Compound  Symmetry  Case  Theory  Result
Pb2ReTcO6  Imma  (010) surface  r2SCAN  work function 4.17 eV
Mn4Al2B4O12Te  I-42m  transition: Néel  HSE06 fit to orders  Néel temperature in the mean-field approximation from a fit to HSE06 energies of magnetic configurations 40 K; Curie-Weiss temperature from HSE06 energy mapping -94 K; spin-wave bandwidth (HSE06, total-energy mapping) 5 meV; spin-wave velocity v_sw from exchange constants fitted to magnetic orders in HSE06 2.0 km/s